Computed values

WC predicts that trigonal V4C2AsP in P-3m1, trigonal (2 + 2 superlattice) (remark: doubtful: it includes the strain energy of another functional's geometry) has a formation energy from the elements of -0.68 eV/atom.
DFT-r2SCAN gives rhombohedral SnCs2Br3Cl3 in R-3m, rhombohedral (2 + 2 superlattice) a formation energy from the elements of -1.67 eV/atom.
DFT-PBE gives tetragonal Au2NaCs in P4/mmm, tetragonal a formation energy from the elements of -0.25 eV/atom.
MACE-MPA-0 (machine-learned potential) gives trigonal BiSnNi2 in P-3m1, trigonal (2 + 2 superlattice) a formation energy from the elements of -0.12 eV/atom.
r2SCAN+D3(BJ)-ATM predicts that HfZrSe2Te2 in Cm (1 + 1 superlattice) (remark: doubtful: it includes the strain energy of another functional's geometry) has a formation energy from the elements of -1.28 eV/atom.
DFT-PBE predicts that tetragonal GaBIn2P4 in P-4m2, tetragonal (2 + 2 superlattice) has a formation energy from the elements of -0.06 eV/atom.
MACE-MPA-0 (machine-learned potential) predicts that trigonal ZnMgCd2S2Se2 in P3m1, trigonal (3 + 3 superlattice) has a formation energy from the elements of -0.83 eV/atom.
DFT-r2SCAN predicts that InBN2 in P3m1 (remark: doubtful: it includes the strain energy of another functional's geometry) has a formation energy from the elements of 0.07 eV/atom.